Simulation summary

compound, space group, system, theory, remark, result
ZrB2, "P6/mmm, #191", "O interstitial (O_i), energetically most favorable site, O supplied by H2O precursor, H2 given off", r2SCAN+rVV10 on rescaled r2SCAN geometries, not checked against measurements, solution energy (without zero-point energy) 3.70 eV; solution energy (with zero-point energy from r2SCAN) 3.52 eV
amorphous CaMgSi2O6, -, "one H2O molecule, at one cell's lowest site, centred 0.99 Å from the nearest atom of the undisturbed glass, closest contact H to O 1.41 Å", rev-vdW-DF2 on r2SCAN+rVV10 geometries, "not checked against measurements; a learned potential made the glass; bonds of the glass change; for the intact gas, which may also react with the glass", "solution energy (from the free gas, negative if bound) -1.19 eV"
La interstitial in a-CaMgSi2O6, -, "total charge +2, E_F halfway between the band edges, sample mean over cells with the metal at each cell's lowest-energy site", PBEsol on r2SCAN geometries, not checked against measurements; a learned potential made the glass; charge or spin leaves the guest in some cells, solution energy (against bulk La) -2.89 eV; solution energy (against a free La atom) -7.63 eV
Pd2Si, "P-62m, #189", "Cd atom occupying a Pd lattice site (CdPd), most favorable crystallographically distinct site, rich conditions limited only by the pure elements or spontaneous vacancies, no other intermetallics or compounds included", RPBE on r2SCAN geometries, not checked against measurements, "solution energy (Pd-rich, Cd from bulk Cd) 1.07 eV; solution energy (Si-rich, Cd from bulk Cd) 0.08 eV"
Sn interstitial in a-TaB2, -, "atom relaxed after insertion at the largest voids, unweighted mean over sites", DFT-r2SCAN, not checked against measurements; a learned potential made the glass, solution energy (against bulk Sn) 3.95 eV
TiN, "Fm-3m, #225", Bi atom occupying a N lattice site (BiN), DFT-r2SCAN, not checked against measurements, solution energy (against bulk Bi and N2) 13.32 eV
amorphous TiSi2O6, -, "one H2O molecule, at one cell's lowest site, centred 2.32 Å from the nearest atom of the undisturbed glass, closest contact H to O 1.58 Å", r2SCAN on r2SCAN+rVV10 geometries, not checked against measurements; a learned potential made the glass, "solution energy (from the free gas, negative if bound) -0.90 eV"
V, "Im-3m, #229", "F–vacancy complex, vacancy creation plus F insertion beside 5 V, HF dissociating to supply F and give off H2", RPBE on rescaled r2SCAN geometries, "not checked against measurements; run without spin, though r2SCAN would give the crystal moments", solution energy (without zero-point energy) 2.08 eV; solution energy (with zero-point energy from r2SCAN) 2.04 eV
TaC, "Fm-3m, #225", "Ar bound to the C vacancy, Ar with 6 Ta and 12 C neighbors, including vacancy formation, chemical potentials from gaseous Ar and pure C", DFT-r2SCAN, not checked against measurements, solution energy (without zero-point energy) 9.77 eV; solution energy (with zero-point energy) 9.82 eV
OsAl, "Pm-3m, #221", "Rh atom occupying an Al lattice site (RhAl), chemical potentials bounded by the elemental phases or spontaneous vacancy formation, competing compounds not considered", optB86b-vdW on r2SCAN geometries, not checked against measurements, "solution energy (Os-rich, Rh from bulk Rh) 1.18 eV; solution energy (Al-rich, Rh from bulk Rh) 1.91 eV"
TaSi2, "P6222, #180", Be atom occupying a Ta lattice site (BeTa), DFT-r2SCAN, not checked against measurements, solution energy (against bulk Be and bulk Ta) 3.67 eV
an extra Ir atom in amorphous HfAl2O5, -, "charge +2, Fermi level at mid-gap, mean over cells' lowest sites", DFT-r2SCAN, not checked against measurements; a learned potential made the glass; the glass settled further in some cells, solution energy (against bulk Ir) 3.39 eV; solution energy (against a free Ir atom) -3.72 eV
TiSi2, Fddd, "interstitial I, most stable site, I takes a site of Si and pushes that atom out, I next to 5 Ti and 10 Si, host Si displaced off the lattice sites, I taken from HI with release of H2", DFT-r2SCAN, "not checked against measurements; the small cell strains the interstitial, raising its energy", solution energy (without zero-point energy) 4.91 eV; solution energy (with zero-point energy) 4.93 eV
Pd interstitial in a-Ru50Ti50, -, "atom relaxed after insertion at the largest voids, unweighted mean over sites", DFT-r2SCAN, not checked against measurements; a learned potential made the glass, solution energy (against bulk Pd) -0.19 eV; solution energy at the easiest hop's saddle (against bulk Pd) 1.01 eV
Nb4N3, "I4/mmm, #139", "Pt atom occupying a N lattice site (PtN), most favorable crystallographically distinct site, rich conditions limited only by the pure elements or spontaneous vacancies, no other intermetallics or compounds included", optB86b-vdW on r2SCAN geometries, not checked against measurements, "solution energy (Nb-rich, Pt from bulk Pt) 3.94 eV; solution energy (N-rich, Pt from bulk Pt) 6.62 eV"
V2AlC, "P63/mmc, #194", "N bound to the C vacancy, nitrogen absorbed from gaseous N2 at a site bordered by 6 V, counting the cost of creating the vacancy by moving one C to its elemental phase", PBEsol on rescaled r2SCAN geometries, not checked against measurements, solution energy (without zero-point energy) -1.45 eV; solution energy (with zero-point energy from r2SCAN) -1.42 eV
Al2SiO5 in non-crystalline form, -, "one Kr atom, most stable location in one simulation box, center-to-nearest-atom distance in undisturbed glass: 2.42 Å, shortest contact: Kr···O 2.79 Å", r2SCAN+rVV10, not checked against measurements; a learned potential made the glass; bonds of the glass change, "solution energy (from the free gas, negative if bound) 0.52 eV; zero-point correction to the solution energy 0.02 eV"
PtAl2, "Fm-3m, #225", "Rh atom occupying a Pt lattice site (RhPt), chemical potentials bounded by the elemental phases or spontaneous vacancy formation, competing compounds not considered", PBEsol on r2SCAN geometries, not checked against measurements, "solution energy (Pt-rich, Rh from bulk Rh) 0.73 eV; solution energy (Al-rich, Rh from bulk Rh) -1.87 eV"
ScAl, "Pm-3m, #221", Ti atom occupying an Al lattice site (TiAl), optB86b-vdW on r2SCAN geometries, not checked against measurements, solution energy (against bulk Ti and bulk Al) 0.58 eV
Rh interstitial in a-Hf2Si2O5N2, -, "net charge 0, mean of per-cell minimum-energy sites", PBEsol on r2SCAN geometries, not checked against measurements; a learned potential made the glass, solution energy (against bulk Rh) 2.19 eV; solution energy (against a free Rh atom) -4.48 eV
RhAl, "Pm-3m, #221", La atom occupying an Al lattice site (LaAl), DFT-r2SCAN, not checked against measurements, solution energy (against bulk La and bulk Al) 3.83 eV
NbB2, "P6/mmm, #191", Ag atom occupying a B lattice site (AgB), PBEsol on r2SCAN geometries, not checked against measurements, solution energy (against bulk Ag and bulk B) 4.74 eV
an extra Zn atom in amorphous SiBCN with 8% H, -, "charge +2, Fermi level at mid-gap, mean over cells' lowest sites", HSE06 on r2SCAN geometries, not checked against measurements; the glass is a bond-switching model; charge or spin leaves the guest in some cells; the guest binds to a flaw of the glass in some cells; the glass settled further in some cells, solution energy (against a free Zn atom) -0.34 eV
RuSi, "Pm-3m, #221", "Cu atom occupying a Ru lattice site (CuRu), chemical potentials bounded by the elemental phases or spontaneous vacancy formation, competing compounds not considered", optB86b-vdW on r2SCAN geometries, not checked against measurements, "solution energy (Ru-rich, Cu from bulk Cu) 1.87 eV; solution energy (Si-rich, Cu from bulk Cu) 1.27 eV"